Simulation summary

Q: What does r²SCAN give for GaPdSc [P6$_{3}$/mmc]?
A: The E$_{form}$ is -0.89 eV/atom.

Task: estimate the r2SCAN+rVV10 result for CuCs$_{2}$Br$_{2}$Cl$_{2}$ [Cmce].
Answer: E$_{form}$ -1.57 eV/atom

Task: estimate the r2SCAN+U result for RaLaCuO$_{5}$B [P4bm].
Answer: E$_{form}$ -2.76 eV/atom

Task: estimate the r2SCAN+rVV10 result for SrNi(CN)4·5H2O [C2/m].
Answer: E$_{form}$ -0.73 eV/atom

Task: estimate the r²SCAN result for Zr$_{2}$Mg$_{7}$ [P-31m].
Answer: E$_{form}$ 0.06 eV/atom

Q: What does r²SCAN give for Pd$_{2}$BaSi$_{2}$ [C2/c]?
A: The E$_{form}$ is -0.77 eV/atom.

Q: What does r2SCAN+U+rVV10 give for MnNaCsBr$_{4}$ [P2$_{1}$/m]?
A: The E$_{form}$ is -1.61 eV/atom.

Q: What does r²SCAN give for WV$_{2}$Si$_{6}$ [C222]?
A: The E$_{form}$ is -0.40 eV/atom.

Task: estimate the r2SCAN+U result for NiSr$_{2}$PoO$_{6}$ [C2/m].
Answer: E$_{form}$ -1.99 eV/atom

Task: estimate the r²SCAN result for rhombohedral Na4PuHf3S8 [#166].
Answer: E$_{form}$ -1.72 eV/atom

Task: estimate the r2SCAN+U result for Co3OF5 [Pm].
Answer: E$_{form}$ -2.09 eV/atom

Q: What does r²SCAN give for Ga$_{2}$AuZr [P4/mmm]?
A: The E$_{form}$ is -0.56 eV/atom.

Q: What does r2SCAN+rVV10 give for C19H14N2 [P-1]?
A: The E$_{form}$ is 0.03 eV/atom.

Q: What does r2SCAN+rVV10 give for CdKSbSe$_{3}$ [P2$_{1}$/m]?
A: The E$_{form}$ is -0.75 eV/atom.

Q: What does r²SCAN give for Ga$_{4}$YbGe$_{2}$ [I4cm]?
A: The E$_{form}$ is -0.22 eV/atom.

Task: estimate the r²SCAN result for AlIrZr [Amm2].
Answer: E$_{form}$ -0.90 eV/atom

Task: estimate the r²SCAN result for SrBa$_{2}$B$_{18}$ [P4/mmm].
Answer: E$_{form}$ -0.51 eV/atom

Task: estimate the r2SCAN+rVV10 result for TiInTe$_{2}$ [P-3m1].
Answer: E$_{form}$ -0.58 eV/atom

Q: What does r2SCAN+rVV10 give for YSmS$_{2}$Cl$_{2}$ [Pmm2]?
A: The E$_{form}$ is -2.53 eV/atom.

Q: What does r2SCAN+U give for pyrochlore Mn$_{2}$Tm$_{2}$O$_{7}$?
A: The E$_{form}$ is -2.97 eV/atom.

Task: estimate the r2SCAN+U result for Cu2OF2 [Ibam].
Answer: E$_{form}$ -1.25 eV/atom

Task: estimate the r2SCAN+rVV10 result for C$_{16}$H$_{32}$N$_{8}$O$_{4}$PtS$_{4}$ [P-1].
Answer: E$_{form}$ -0.25 eV/atom

Q: What does r2SCAN+rVV10 give for C13H16F3NO [P-1]?
A: The E$_{form}$ is -0.37 eV/atom.

Q: What does r²SCAN give for IrSrBN [P4/nmm]?
A: The E$_{form}$ is -0.88 eV/atom.

Task: estimate the r2SCAN+U result for elpasolite-type FeLiK$_{2}$F$_{6}$.
Answer: E$_{form}$ -3.00 eV/atom

Q: What does r²SCAN give for SnRb$_{2}$O$_{2}$ [P2$_{1}$2$_{1}$2$_{1}$]?
A: The E$_{form}$ is -1.52 eV/atom.

Task: estimate the r²SCAN result for TaIrRhO$_{6}$ [P4$_{2}$nm].
Answer: E$_{form}$ -1.74 eV/atom

Task: estimate the r²SCAN result for ZrNbGa [I4/mmm].
Answer: E$_{form}$ -0.51 eV/atom

Task: estimate the r²SCAN result for PtMnLi$_{2}$O$_{6}$ [C2].
Answer: E$_{form}$ -1.38 eV/atom

Q: What does r²SCAN give for triclinic Th(HSO4)2(SO4) [#2]?
A: The E$_{form}$ is -1.85 eV/atom.

Task: estimate the r2SCAN+rVV10 result for C$_{16}$H$_{32}$Cl$_{2}$Ga$_{2}$N$_{2}$O$_{2}$ [P-1].
Answer: E$_{form}$ -0.28 eV/atom

Task: estimate the r2SCAN+rVV10 result for RbTlSe$_{2}$H$_{2}$ [I4/m].
Answer: E$_{form}$ -0.54 eV/atom